First-principles data

According to HSE06-D3(BJ)//r2SCAN+rVV10, the etch step (*Si)2(*SiH)SnF + HF(g) → (*Si)2SnF2 + *SiH2 (HF breaking the Sn-Si dimer bond; Sn in place of the reacting Si atom) on H-Si(100) surface (2×1, 1 H on each dimer atom) (1.18 nm² supercell) (remark: its k-points omit Γ, so the gap may be too wide) has a calculated band gap of the thin slab before the reaction step, including surface states of 2.04 eV, a vacuum-aligned HOMO level of the starting slab of -5.84 eV, a slab conduction band minimum (CBM) including surface states, relative to vacuum, before reaction of -3.80 eV, a calculated thin-slab bandgap (transition state, surface states included) of 2.07 eV and a calculated gap between the highest occupied and lowest unoccupied levels of the thin slab with adsorbed products, including surface states of 2.08 eV.

At the HSE06-D3(BJ)//r2SCAN+rVV10 level, the etch step (*O)2SnF2 + H2O(g) → (*O)SnF2(OH) + *OH (H2O breaking the Sn-O back bond; once the site has reacted with 1 HF; Sn in place of the reacting Si atom; the site also has a dative bond to *OH) on α-cristobalite SiO2(101) with 4.9 single silanols per nm² (1.63 nm² cell) (remark: the saddle covers only part of the step) shows a calculated thin-slab bandgap (transition state, surface states included) of 6.79 eV.

According to r2SCAN+rVV10, the etch step (*N)3Si(NH2) + H2O(g) → (*N)3Si(OH) + NH3(g) (H2O replacing NH2) on β-phase Si<sub>3</sub>N<sub>4</sub> (10-10) surface functionalized with NH<sub>2</sub> at 4.5 groups/nm² and NH at 4.5 groups/nm² (1.32 nm² supercell) has a calculated band gap of the thin slab before the reaction step, including surface states of 4.13 eV and a calculated gap between the highest occupied and lowest unoccupied levels of the thin slab, surface states included, after the step and loss of any gaseous product of 4.08 eV.